Computed values

Calculations on wurtzite BeO with Mg on 16.7% of the cation sites (stress-free, one quasi-random Be40Mg8O48 cell) with r²SCAN+rVV10 yield an average QTAIM atomic charge of Be of 1.76 e, an average QTAIM atomic charge of Mg of 1.73 e and an average QTAIM atomic charge of O of -1.75 e.